* C6H6* adlayer on C49-TiSi2(021) (Si termination, a < c < b), supercell area of 1.36 nm²: rev-vdW-DF2 eΦ at an adsorbate coverage of 2.9 per nm² 4.58 eV, q_Bader per adsorbate (average, 2.9 nm⁻²) -0.02 e
* MeCp adsorbed on Ir(111): optB88-vdW//rev-vdW-DF2 (remark: the same calculation in rev-vdW-DF2 missed its lab check) formation energy w.r.t. CH4(g) + H2(g) 4.22 eV
* OH-terminated amorphous HfO2 (6.7 OH nm⁻²), reaction O-H* + MoCl5 → O-MoCl4* + HCl at a full inhibitor layer of butylphosphonic acid (bound by BuPO3H2 + OH* → PC4H10O3* + H2O; 3.3 per nm²), in-plane cell area 1.19 nm², pressure of the gas 10 Pa: transition-state theory on rev-vdW-DF2//r2SCAN+rVV10 (remark: not checked against measurements; a higher saddle may lie on the way; an unconfirmed saddle; one patch of a glass that a learned potential made; the separated products may be too high; with estimated vibrations) log10 of the net turnover frequency in s⁻¹ at 250 °C, neglecting competing reactions -5.9, log10 of the net turnover frequency in s⁻¹ at 400 °C, neglecting competing reactions -4.8, log10 of the net turnover frequency in s⁻¹ at 550 °C, neglecting competing reactions -4.1
* gaseous Co(allyl)(CO)2, name: (allyl)dicarbonylcobalt: PBE0-D3(BJ)//ωB97X-D3(BJ) (remark: not checked against measurements) electron affinity at the fixed neutral geometry 0.22 eV, VDE (anion) 1.91 eV
* amorphous In-Ga-Zn oxide (In:Ga:Zn = 1:1:2), Zn atom (bonded to 4 O; 3.49 Å from the defect) at an O vacancy (charge 0; the missing O was bonded to 1 Ga and 2 Zn; nearest metals Ga at 1.5 Å, Zn at 1.6 Å, Zn at 2.0 Å, Zn at 3.5 Å and Zn at 3.6 Å): DFT (r2SCAN) (remark: not checked against measurements; a learned potential made the glass; with the core hole its sign may differ) Zn 1s XPS binding energy shift (initial-state approximation) referenced to the mean of all Zn sites in the defect-free film -0.02 eV, initial-state Zn 1s core-level binding energy shift relative to the same atom in the defect-free structure 0.09 eV
* Co (space group Fm-3m), freestanding (111) thin film (t = 0.4 nm), 2 monolayers, 300 K, transport along [10-1]: DFT-PBEsol (remark: not checked against measurements) ballistic conductance per unit width 6.64 G₀/nm, conductance per unit cross-section in the ballistic limit 1.29 ×10¹⁵ S/m², per-area ballistic conductance ratio (G/A)/(G/A)_bulk 0.773, CRTA conductivity divided by the bulk value at identical τ 0.861, majority-spin fraction of the ballistic conductance 45 %
* fcc Ir(111) / 1 atomic plane of bcc Ta(110) / fcc Ir(111) junction, stack listed bottom to top, 6:5:6 surface unit cells, maximum strain 0.9%, twist between close-packed rows of successive crystals 19° then 19°, leads aligned: PBEsol+SOC + Landauer transport (remark: the same calculation in r2SCAN missed its lab check on sharp joins of pure metals; an idealized interface) area-normalized resistance 1.02 fΩ m², mean probability of electron backscattering at the interface 64.7 %, Landauer–Büttiker conductance per unit area 0.6371 ×10¹⁵ S/m²
* PtAl2(111) (space group Fm-3m), outer planes as cut: Al/Pt/Al/Al at depths of 0.0/0.9/1.7/3.4 Å: r2SCAN+rVV10//rev-vdW-DF2 (remark: not checked against measurements) surface energy σ 1.46 J m-2
* the gas-phase reaction Al(nPr)3 → AlH(nPr)2 + propene: PBE0-D3(BJ) (remark: not checked against measurements) molar enthalpy of reaction, Δ_rH_m, at 298 K 124.3 kJ/mol, reaction entropy at 298 K and 1 bar 179 J/(mol K)
* dried a-SiO2 with strained, exposed Si atoms and 1.4 free OH groups per nm², O atom (in C2H3O2; bonded to C, and to Si of the surface) of reacted acetic acid (split into C2H3O2 (on Si) and H (on O)), 0.69 nm⁻² coverage: PBEsol ΔSCF on r2SCAN+rVV10 geometries (remark: its lab check passed, but had no case like this; one small patch, and a learned potential made the glass; the surface is metastable, as it has a lower form; other products may be lower) O 1s XPS binding energy referred to the vacuum level of the surface before adsorption and calibrated to a single measured peak 539.16 eV, ΔBE(O 1s) vs. the substrate peak 0.99 eV
* H-capped (001) face of silicon with 2×1 periodicity, band of the antisymmetric B-H stretch of BH2 bonded to Ge and Si (one mode per cell) at the reacting site after the step BH3(g) + H* → BH2* + H2(g) (at a surface Ge atom next to Si), 2.4 nm² surface cell: DFT-PBEsol (remark: not checked against measurements; the product may have lower forms) IR intensity per cell with the field normal to the surface 3.9 km/mol
* aqueous half-reaction [Ru(NO3)(H2O)5]²⁺ + e⁻ ⇌ [Ru(NO3)(H2O)5]⁺, ligand, in any protonation state: nitrate: ωB97M-V/SMD//B3LYP-D4 with no outer waters and a literature proton hydration energy (remark: this method missed its lab check; the method's mean absolute error on like measurements is 0.49 V) E°_red (vs. SHE) 1.01 V